[RPBE on rescaled rev-vdW-DF2 geometries] substitutional Ni impurity at a lattice site 1.5 Å beneath the (100) surface of W (remark: the same calculation in rev-vdW-DF2 missed its lab check on pure metals): E_f(Ni_W) referenced to solid W and FM bulk Ni = 0.85 eV, segregation energy relative to the equivalent site 4.6 Å below the surface (negative if this site is favored) = -0.28 eV
[r²SCAN+rVV10 on rescaled rev-vdW-DF2 geometries] single Pt-for-Mo substitution 2.4 Å under the terminating Si plane of Mo3Si(110) (remark: the same calculation in rev-vdW-DF2 missed its lab check on pure metals): formation energy of substitutional Pt on the Mo site (referenced to the elemental solids) = 0.70 eV, segregation energy relative to the equivalent site 4.1 Å below the surface (negative if this site is favored) = -0.46 eV
[BEEF-vdW on rescaled rev-vdW-DF2 geometries] Zn in place of one Si atom in the top plane of the Si-terminated NiSi2(111) surface (remark: the same calculation in rev-vdW-DF2 missed its lab check on pure metals): formation energy of substitutional Zn on the Si site (referenced to the elemental solids) = -0.11 eV, segregation energy relative to the equivalent site 4.6 Å below the surface (negative if this site is favored) = 0.17 eV
[r²SCAN+rVV10 on rescaled rev-vdW-DF2 geometries] B in place of one Ru atom in the top plane of the Ru(10-11) surface (remark: the same calculation in rev-vdW-DF2 missed its lab check on pure metals): ΔE for host + BH3(g) → host with B in place of one Ru + 3/2 H2(g) + Ru(s) = -0.85 eV, segregation energy relative to the equivalent site 4.4 Å below the surface (negative if this site is favored) = -1.82 eV